crystal & space group & system & functional & non-dissociative CH4 adsorption energy with the r2SCAN functional [eV] \\
\hline
Ba2HfZrN4 & #51 & (001) surface & r²SCAN & -0.13 \\
NbIn7Sb8 & #216 & (110) surface & r²SCAN & -0.08 \\